Calculated properties

According to optB86b-vdW, trigonal CaGaGeH(112̄0) (P3m1) (8.3 Å thick) (remark: doubtful: it includes the strain energy of another functional's geometry) has a surface energy γ of 0.93 J m-2.
According to PBEsol, monoclinic SnGe₂SeTe₂(010) (Cm) (8.3 Å thick) has a surface energy γ of 0.30 J m-2.
At the PBEsol level, tetragonal AlCu(110) (P4/mmm) (7.9 Å thick) shows a surface energy γ of 1.40 J m-2.
Experimentally, Pd (fcc, Fm-3m) has a mean surface energy of 2.1 J/m². According to PW91, cubic Pd(001) (Fm3̄m) (9.7 Å thick) (remark: doubtful: it includes the strain energy of another functional's geometry) has a surface energy γ of 1.48 J m-2.
In the lab, SrF2 (fluorite, Fm-3m) shows a surface energy of 0.356 J/m² (controlled cleavage). At the PET-MAD-S 1.6 (machine-learned potential) level, cubic SrF₂(110) (Fm3̄m) (8.2 Å thick) shows a surface energy γ of 0.65 J m-2.
At the LDA level, trigonal Ru₂PtNi(112̄0) (P3m1) (6.7 Å thick) (remark: doubtful: it includes the strain energy of another functional's geometry) shows a surface energy γ of 3.40 J m-2.
At the SevenNet-l3i5 (machine-learned potential) level, orthorhombic LaNiAlSb(100) (Pmn2₁) (6.3 Å thick) shows a surface energy γ of 0.76 J m-2.
According to PET-OMat-S (machine-learned potential), orthorhombic FeCoB₂(010) (Pmc2₁) (7.8 Å thick) has a surface energy γ of 2.93 J m-2.
According to PET-OMat-S (machine-learned potential), the (11-20) surface of HfWC (P3m1) (7.7 Å film) has a surface energy γ of 2.75 J m-2.
According to PBEsol, orthorhombic CrNb₂CN₂(001) (Immm) (4.6 Å thick) has a surface energy γ of 2.31 J m-2.
According to SevenNet-0 (machine-learned potential), B20 NiSi(001) (P2₁3) (11.3 Å thick) has a surface energy γ of 0.63 J m-2.
At the SevenNet-0 (machine-learned potential) level, monoclinic YNbO₄(001) (P2/c) (5.3 Å thick) shows a surface energy γ of 0.75 J m-2.
At the PBEsol level, the (110) surface of fluorite-type Al2Cu (Fm-3m) (8.1 Å film) shows a surface energy γ of 1.49 J m-2.
At the PBEsol level, wurtzite AlP(101̄0) (P6₃mc) (16.7 Å thick) shows a surface energy γ of 0.87 J m-2.
At the PBE level, the (100) surface of TiNiSi2 (Pmn21) (3.8 Å film) shows a surface energy γ of 1.44 J m-2.
According to PBEsol, tetragonal ScTaO₄(100) (I4̄m2) (3.9 Å thick) has a surface energy γ of 0.73 J m-2.
At the PBEsol level, tetragonal NbCrN(100) (P4/nmm) (6.0 Å thick) shows a surface energy γ of 3.37 J m-2.
According to PBE, the (11-20) surface of In2GaAl2Sb5 (R3m) (4.5 Å film) has a surface energy γ of 0.34 J m-2.
At the PW91 level, monoclinic HfVO₄(010) (Pc) (4.9 Å thick) (remark: doubtful: it includes the strain energy of another functional's geometry) shows a surface energy γ of 0.79 J m-2.
At the PBE level, the (110) surface of TiPdSi2 (Pmc21) (8.8 Å film) (remark: doubtful: it includes the strain energy of another functional's geometry) shows a surface energy γ of 1.03 J m-2.
According to LDA, rhombohedral NiSnAs₂(112̄0) (R3m) (8.0 Å thick) (remark: doubtful: it includes the strain energy of another functional's geometry) has a surface energy γ of 0.41 J m-2.
According to LDA, monoclinic B₃N₂As(100) (C2/m) (16.2 Å thick) (remark: doubtful: it includes the strain energy of another functional's geometry) has a surface energy γ of 0.43 J m-2.
At the r2SCAN level, trigonal Ge₆SiC(112̄0) (P3m1) (7.6 Å thick) (remark: doubtful: it includes the strain energy of another functional's geometry) shows a surface energy γ of 0.86 J m-2.
According to r2SCAN, rhombohedral Pb₅S₃Se₂(112̄0) (R3̄m) (4.2 Å thick) (remark: doubtful: it includes the strain energy of another functional's geometry) has a surface energy γ of 0.23 J m-2.